formula	space group	case	theory	remark	result
reaction SiH3Cl* → SiH2Cl* + H* on Si-terminated CoSi2(111) precovered with 2.7 Me-amd per nm²	-	1.49 nm² cell, Me-amd: N,N'-dimethylacetamidinate	optB88-vdW//rev-vdW-DF2	the same calculation in rev-vdW-DF2 missed its lab check on clean surfaces' barriers; the layer has a lower arrangement that the search missed; the clean surface's cell may differ in width; DFT didn't follow the whole path; the clean surface's value is doubtful; it binds differently on the clean surface	difference in gas-referenced transition-state energy between the covered and clean surfaces (covered − clean) -0.40 eV
interstitial H near the pseudomorphic In₀.₅Ga₀.₅As/InP(001) interface	-	8.9 Å into the In0.5Ga0.5As from interface 1, bonded to 1 As at charge +1, bonded to 1 Ga at charge -1, Fermi level at the VBM of In0.5Ga0.5As, against H2 molecules	HISS	one site in one model; not checked against measurements	defect formation energy in charge state +1 0.44 eV; defect formation energy in charge state 0 1.71 eV; defect formation energy in charge state -1 2.35 eV
a-HfO₂ with OH coverage of 6.7 nm⁻²	-	C atom (in C2H5Zn; bonded to 3 H and C) of the adsorbed product of the step O-H* + ZnEt2 → O-ZnEt* + C2H6, coverage 0.84 × 10¹⁴ cm⁻²	r²SCAN+rVV10	one small patch, and a learned potential made the glass; the product may have lower forms	min. C-H bond distance 1.09 Å; maximum bond distance r_max(C–H) 1.10 Å; d(C–C) 1.53 Å; height relative to the topmost heavy atom of the surface before adsorption -0.8 Å
α-cristobalite SiO2(101) with 4.9 single silanols per nm²	-	reaction Mg-O-H* + AlMe3 → Mg-O-AlMe2* + CH4 (next cycle's ligand exchange; following O-H* + MgCp2 → O-Mg(C5H5)* + CpH and then O-Mg(C5H5)* + H2O → O-Mg(OH)* + CpH; the grafted Mg is bonded to two O and one OH of the surface), 1.63 nm² cell	rev-vdW-DF2//r²SCAN+rVV10	not checked against measurements; includes a rearrangement of the surface; other bonds change too; the reference surface relaxed to a lower form; the starting fragment isn't quite the equation's; the surface rearranged as it relaxed	E(pre-reaction complex) − E(surface) − E(gas-phase reactant) -1.30 eV
amorphous In-Ga-Zn oxide (In:Ga:Zn = 1:1:2)	-	In atom (with a share of the trapped electrons; neighbours O at 2.15, 2.25, 2.26, 2.26 and 2.47 Å; nearest metal Zn at 2.60 Å; 4.14 Å from the defect) at interstitial H (charge -1; as a hydroxyl; nearest metals Zn at 2.5 Å, Zn at 2.5 Å, Zn at 2.7 Å, Ga at 2.8 Å and In at 3.1 Å)	LAK on r²SCAN geometries	such values missed their lab check, which had only other elements; a learned potential made the glass; it may ionize in a larger cell; metals trap two of the electrons, and in HSE06 such forms are almost never as stable as charge +1; includes a lasting rearrangement of the glass	¹¹⁵In nuclear quadrupole coupling constant (C_Q) 86 MHz; electric-field-gradient (EFG) asymmetry η 0.67
Be-substituted InAlP₂ (P-4m2, 12.5% of the In sublattice, dopant concentration 1.4×10²¹ cm⁻³)	-	ordered alloy, periodically repeated neutral dopants, lattice constants fixed at the undoped r2SCAN values, no SOC	r²SCAN	the same calculation in HSE06 missed its lab check	plasma effective mass of holes (undoped host, rigid bands, same carrier density) 0.694 m₀; unscreened intraband plasma energy ħω_p of the dopant-free host with the Fermi level rigidly shifted to the same hole density 1.64 eV
zircon (ZrSiO₄)	-	V_O–Y_Zr center, ground-state configuration in each charge state	r²SCAN	not checked against measurements	min eig(P_ij), elastic dipole tensor, q = +1, E_F − E_VBM = 0 (positive for expansion) 4.9 eV; middle eigenvalue of the elastic dipole tensor, charge state +1, E_F at the valence band maximum (positive for lattice expansion) 9.5 eV; largest principal elastic dipole component, q = +1, Fermi level referenced to and set at the VBM (positive sign for lattice dilation) 18.4 eV
Al/W co-substituted Pca2₁ ZrO₂ (Al on 6.25% of cation sites, W on 3.12% of cation sites)	-	stress-free boundary conditions, one quasirandom Zr₂₉Al₂WO₆₄ simulation cell, whole-cell polarization switching that swaps polar and spacer layers	r²SCAN	the same calculation in r2SCAN+rVV10 missed its lab check; real films switch at far lower fields	forward-switching intrinsic E_c, from the steepest gradient of the energy–polarization path 4.3 MV/cm; backward-switching intrinsic E_c, from the steepest gradient of the energy–polarization path 3.3 MV/cm
β-Si₃N₄	P6₃/m, hexagonal	Re_Si, charge 0, spin 1/2, about Cs symmetry, nucleus: Si with 4 N at 1.72 to 1.73 Å, 5.28 Å from the atom with the most spin, mean of 2 alike	HSE06	-	∫(ρ↑ − ρ↓) dV over the atom's Voronoi cell 0.001 electrons; integrated p spin density inside the atomic PAW sphere 0.001 electrons
In-Ga-Zn oxide (amorphous, 1:3:2 metal atomic ratio)	-	O atom (bonded to 2 Ga and 2 Zn; 2.78 Å from the defect) at interstitial H (charge +1; as a hydroxyl; nearest metals Zn at 2.3 Å, Ga at 2.3 Å, Zn at 2.8 Å, Ga at 2.9 Å and Ga at 3.0 Å)	r²SCAN	not checked against measurements; a learned potential made the glass; includes a lasting rearrangement of the glass; without the cell's charged background, about 0.2 eV higher per unit of positive charge; with the core hole its sign may differ	O 1s binding energy shift without final-state effects, relative to the O average in the defect-free film 0.46 eV; defect-induced initial-state shift in the O 1s binding energy of the same atom 0.20 eV
Al(111) (clean surface)	-	ordered monolayer of the thiol C12H26S (R-SH → RS* + ½ H2, R = dodecyl), 4.15 × 10¹⁴ molecules/cm², 2 per cell	rev-vdW-DF2	this kind of calculation missed its lab check; such changes were mostly too negative; a thicker slab binds a little more weakly	overlayer-induced change in work function ΔW -0.83 eV
S-covered Ag(111) at a coverage of 13.9 S atoms/nm², starting from the clean surface	-	reaction 1/2 S2(g) → S(surface), cell area 0.86 nm²	rev-vdW-DF2//r²SCAN+rVV10	r2SCAN+rVV10 missed its lab check; a rebuilt layer, which a real surface needn't reach	average reaction energy from zero to this coverage -0.96 eV; mean reaction energy between 10.4 nm⁻² and this coverage -0.63 eV